- Hg4ZnS5 (space group I-4m2), +0.5% uniaxial strain along [100]: Hartree-Fock strain energy Es 0.133 meV atom⁻¹, uniaxial stress σ (positive in tension) 0.324 GPa